* amorphous Ga-Zn-O with Ga:Zn = 1:5, Zn atom (bonded to 4 O; 3.49 Å from the defect) at interstitial H (charge -1; as a hydroxyl; nearest metals Zn at 2.4 Å, Zn at 2.6 Å, Zn at 2.7 Å, Zn at 2.7 Å and Zn at 2.7 Å): r²SCAN (remark: not checked against measurements; a learned potential made the glass; metals trap two of the electrons, and in HSE06 such forms are almost never as stable as charge +1; includes a lasting rearrangement of the glass; without the cell's charged background, about 0.2 eV higher per unit of positive charge; with the core hole its sign may differ) ΔEB(Zn 1s, initial state) with respect to the pristine-film Zn average 0.29 eV, Zn 1s binding energy shift in the initial-state approximation, relative to the same atom without the defect 0.76 eV